First-principles data

cubic GaAs (111)B covered by AlB2-type YSi2 (11-20) was studied in r2SCAN+rVV10, where its shortest nearest-neighbor distance across the interface equals 2.47 Å and its interface dipole barrier equals -0.819 eV.
Within r2SCAN+rVV10, Fd-3m LaRh2(111) on P63/mmc SrIn2P2(0001) is found to have a shortest nearest-neighbor distance across the interface of 2.33 Å and an interface dipole barrier of -1.47 eV.
the β-(AlxGa1−x)2O3 (x = 0.375)/β-(AlxGa1−x)2O3 (x = 0.125) interface on a (001) β-Ga2O3 substrate was studied in a dielectric-dependent hybrid+SOC (remark: this method failed a lab check: barrier for holes), where its valence band offset ΔEv (positive if lower in β-Al0.25Ga1.75O3) equals -0.0446 eV.
Within r2SCAN+rVV10, cubic Si (111) covered by bcc W (111), coincidence cell 2 is found to have a shortest nearest-neighbor distance across the interface of 2.39 Å and an interface dipole barrier of -0.158 eV.
Within r2SCAN+rVV10, P6/mmm LaGa2(10-12) on C2/c SrAl4O7(001) (remark: this method failed a lab check: work of separation) is found to have an ideal work of separation (W_sep) of 1.33 J/m².
Within r2SCAN with HSE06 band edges, PtGe on a Ge (111) substrate is found to have an n-type SBH of 0.649 eV and a p-type SBH of 0.00347 eV.
Within r2SCAN+rVV10, tetragonal CdSiAs2 (110) covered by cubic CdTe (110) is found to have an ideal work of separation (W_sep) of 0.450 J/m², a shortest nearest-neighbor distance across the interface of 2.57 Å and an interface dipole barrier of -0.0722 eV.
stannite Cu2CdGeTe4 (001) covered by cubic AuZn (100) was studied in r2SCAN+rVV10 (remark: this method failed a lab check: work of separation), where its ideal work of separation (W_sep) equals 1.14 J/m².